Compound  Symmetry  Functional  Result
CuSbTe2  #33  r2SCAN+rVV10  mean Bader basin volume V_Bader of Cu 16.3 Å3; mean Bader basin volume V_Bader of Sb 30.1 Å3; mean Bader basin volume V_Bader of Te 36.3 Å3
VPd6Cu  #123  DFT (r2SCAN)  mean Bader basin volume V_Bader of V 9.8 Å3; mean Bader basin volume V_Bader of Pd 15.5 Å3; mean Bader basin volume V_Bader of Cu 11.5 Å3
ScAl7  #225  DFT (r2SCAN)  mean Bader basin volume V_Bader of Sc 11.3 Å3; mean Bader basin volume V_Bader of Al 17.5 Å3
CsPt4O8  #166  DFT (r2SCAN)  mean Bader basin volume V_Bader of Cs 36.9 Å3; mean Bader basin volume V_Bader of Pt 14.4 Å3; mean Bader basin volume V_Bader of O 13.1 Å3
V4O5F7  #1  r2SCAN+U  mean Bader basin volume V_Bader of V 7.0 Å3; mean Bader basin volume V_Bader of O 14.8 Å3; mean Bader basin volume V_Bader of F 13.5 Å3
Ag2AlS3  #44  DFT (r2SCAN)  mean Bader basin volume V_Bader of Ag 21.0 Å3; mean Bader basin volume V_Bader of Al 5.3 Å3; mean Bader basin volume V_Bader of S 27.7 Å3
W3Ni3C  #227  DFT (r2SCAN)  mean Bader basin volume V_Bader of W 13.5 Å3; mean Bader basin volume V_Bader of Ni 10.9 Å3; mean Bader basin volume V_Bader of C 10.0 Å3
MgZr5P6  #12  DFT (r2SCAN)  mean Bader basin volume V_Bader of Mg 5.5 Å3; mean Bader basin volume V_Bader of Zr 13.6 Å3; mean Bader basin volume V_Bader of P 24.9 Å3
BaMgPt2Ga2  P-3m1  DFT (r2SCAN)  mean Bader basin volume V_Bader of Ba 27.9 Å3; mean Bader basin volume V_Bader of Mg 5.7 Å3; mean Bader basin volume V_Bader of Pt 29.7 Å3; mean Bader basin volume V_Bader of Ga 17.9 Å3
Ba2IrAu3Sn4  #115  DFT (r2SCAN)  mean Bader basin volume V_Bader of Ba 26.5 Å3; mean Bader basin volume V_Bader of Ir 26.9 Å3; mean Bader basin volume V_Bader of Au 27.6 Å3; mean Bader basin volume V_Bader of Sn 23.3 Å3
LaY2Mg3RhIr2  #38  DFT (r2SCAN)  mean Bader basin volume V_Bader of La 22.1 Å3; mean Bader basin volume V_Bader of Y 16.2 Å3; mean Bader basin volume V_Bader of Mg 7.1 Å3; mean Bader basin volume V_Bader of Rh 40.9 Å3; mean Bader basin volume V_Bader of Ir 36.7 Å3
Ti2Pt9Ge  #123  DFT (r2SCAN)  mean Bader basin volume V_Bader of Ti 8.7 Å3; mean Bader basin volume V_Bader of Pt 16.8 Å3; mean Bader basin volume V_Bader of Ge 12.5 Å3